First-principles data

compound  system  theory  remark  result
amorphous Nb2O5  one Ne atom, at one cell's lowest site, centred 2.77 Å from the nearest atom of the undisturbed glass, closest contact Ne to O 2.82 Å, at rest  r2SCAN+rVV10  a learned potential made the glass  neon partial charge from Bader analysis -0.02 e; maximum displacement magnitude among the glass matrix atoms 0.05 Å; energy cost of deforming the glass 0.00 eV
amorphous organosilicate dielectric (SiCOH) with a CH2 bridge fraction of 0.25 (model composition Si32C16O48H32)  one Ne atom, transition-state geometry, one cell's bottleneck, ring composition 8 Si, 2 C, 6 O, center 2.15 Å from the nearest unperturbed host atom, shortest guest–host distance 2.24 Å (Ne–H)  r2SCAN+rVV10  the glass is a bond-switching model  neon partial charge from Bader analysis -0.03 e; maximum displacement magnitude among the glass matrix atoms 0.34 Å; energy cost of deforming the glass 0.10 eV
amorphous C96H54 (a-C:H, [H] = 36 at.%)  one Ne atom, saddle-point configuration in one cell's bottleneck window, ringed by 26 C atoms, centered 1.43 Å from the nearest glass atom before guest insertion, minimum guest–host separation 1.92 Å (Ne–H)  r2SCAN+rVV10  the glass is a bond-switching model  neon partial charge from Bader analysis -0.05 e; maximum displacement magnitude among the glass matrix atoms 0.60 Å; energy cost of deforming the glass 0.24 eV
organosilicate glass (SiCOH) with one methyl group to each Si (modelled as Si22C22O33H66)  one Ne atom, at one cell's lowest site, centred 2.65 Å from the nearest atom of the undisturbed glass, closest contact Ne to H 2.66 Å, at rest  r2SCAN+rVV10  the glass is a bond-switching model  neon partial charge from Bader analysis -0.02 e; maximum displacement magnitude among the glass matrix atoms 0.03 Å; energy cost of deforming the glass 0.00 eV
amorphous phase of TiO2  one Ne atom, site of lowest insertion energy in one supercell, nearest atom of the unperturbed glass 2.33 Å from its center, tightest contact Ne–O 2.44 Å, thermal motion neglected  r2SCAN+rVV10  a learned potential made the glass  neon partial charge from Bader analysis -0.04 e; maximum displacement magnitude among the glass matrix atoms 0.12 Å; energy cost of deforming the glass 0.05 eV
non-crystalline SiCN hydrogenated to 39 at.% H (cell formula Si36N22C28H54)  one Ne atom, guest at the saddle point, in the migration bottleneck of one glass model, centred 1.96 Å from the nearest atom before gas insertion, tightest contact Ne to H 2.19 Å  r2SCAN+rVV10  the glass is a bond-switching model  neon partial charge from Bader analysis -0.03 e; maximum displacement magnitude among the glass matrix atoms 0.46 Å; energy cost of deforming the glass 0.05 eV
amorphous Si4O5N2  one Ne atom, at one cell's lowest site, centred 2.79 Å from the nearest atom of the undisturbed glass, closest contact Ne to O 2.82 Å, at rest  r2SCAN+rVV10  a learned potential made the glass  neon partial charge from Bader analysis -0.02 e; maximum displacement magnitude among the glass matrix atoms 0.03 Å; energy cost of deforming the glass 0.00 eV
fluorosilicate glass (SiOF) with 7 atomic percent fluorine (model composition Si36F8O68)  one Ne atom, at the saddle point, passing through a ring of 8 Si and 8 O at one cell's bottleneck, centered 1.78 Å from the nearest atom of the glass before gas insertion, closest approach Ne to F 2.37 Å  r2SCAN+rVV10  the glass is a bond-switching model; the top is approximate, as no saddle converged  neon partial charge from Bader analysis -0.02 e; maximum displacement magnitude among the glass matrix atoms 0.67 Å; energy cost of deforming the glass 0.23 eV
amorphous phase of Si3N4  one Ne atom, one cell's bottleneck, TS, ring atoms: 5 Si + 5 N, center to nearest atom of undisturbed glass: 1.28 Å, shortest contact: Ne–Si 2.08 Å  r2SCAN+rVV10  a learned potential made the glass; bonds of the glass change  neon partial charge from Bader analysis -0.09 e; maximum displacement magnitude among the glass matrix atoms 1.04 Å; energy cost of deforming the glass 1.95 eV; strain energy remaining after removal of the gas 0.18 eV
normal-density amorphous SiO2 generated by bond switching  one Ne atom, site of lowest insertion energy in one supercell, nearest atom of the unperturbed glass 2.83 Å from its center, tightest contact Ne–O 2.85 Å, thermal motion neglected  r2SCAN+rVV10  the glass is a bond-switching model  neon partial charge from Bader analysis -0.02 e; maximum displacement magnitude among the glass matrix atoms 0.03 Å; energy cost of deforming the glass 0.00 eV
amorphous organosilicate dielectric (SiCOH) averaging 0.67 methyl groups per silicon atom (simulated as Si27C18O45H54)  one Ne atom, at the saddle point, passing through a ring of 13 Si and 13 O at one cell's bottleneck, centered 1.42 Å from the nearest atom of the glass before gas insertion, closest approach Ne to H 2.31 Å  r2SCAN+rVV10  the glass is a bond-switching model  neon partial charge from Bader analysis -0.02 e; maximum displacement magnitude among the glass matrix atoms 1.44 Å; energy cost of deforming the glass 0.15 eV
hydrogenated amorphous silicon-carbon alloy (a-SiC:H) with 42 at.% H (model composition Si40C44H60)  one Ne atom, site of lowest insertion energy in one supercell, nearest atom of the unperturbed glass 2.41 Å from its center, tightest contact Ne–H 2.45 Å, thermal motion neglected  r2SCAN+rVV10  the glass is a bond-switching model  neon partial charge from Bader analysis -0.02 e; maximum displacement magnitude among the glass matrix atoms 0.05 Å; energy cost of deforming the glass 0.00 eV
amorphous phase of Si2N2O  one Ne atom, saddle-point configuration at one model cell's migration bottleneck, inside a ring containing 6 Si, 5 N and 1 O, centre 1.92 Å from the nearest atom of the guest-free glass, minimum guest–host distance 2.19 Å (Ne–O)  r2SCAN+rVV10  a learned potential made the glass  neon partial charge from Bader analysis -0.06 e; maximum displacement magnitude among the glass matrix atoms 0.29 Å; energy cost of deforming the glass 0.33 eV
Si32P4O74 model of phosphosilicate glass with one phosphorus atom per eight silicon atoms  one Ne atom, saddle-point configuration at one model cell's migration bottleneck, inside a ring containing 10 Si, 1 P and 11 O, centre 2.21 Å from the nearest atom of the guest-free glass, minimum guest–host distance 2.41 Å (Ne–O)  r2SCAN+rVV10  the glass is a bond-switching model  neon partial charge from Bader analysis -0.03 e; maximum displacement magnitude among the glass matrix atoms 0.27 Å; energy cost of deforming the glass 0.11 eV
amorphous phase of HfSiO4  one Ne atom, site of lowest insertion energy in one supercell, nearest atom of the unperturbed glass 2.74 Å from its center, tightest contact Ne–O 2.75 Å, thermal motion neglected  r2SCAN+rVV10  a learned potential made the glass  neon partial charge from Bader analysis -0.02 e; maximum displacement magnitude among the glass matrix atoms 0.02 Å; energy cost of deforming the glass 0.00 eV
H-free a-SiO_xC_y with 9 at.% C (cell composition Si42C10O64)  one Ne atom, site of lowest insertion energy in one supercell, nearest atom of the unperturbed glass 3.09 Å from its center, tightest contact Ne–O 3.10 Å, thermal motion neglected  r2SCAN+rVV10  the glass is a bond-switching model  neon partial charge from Bader analysis -0.01 e; maximum displacement magnitude among the glass matrix atoms 0.01 Å; energy cost of deforming the glass 0.00 eV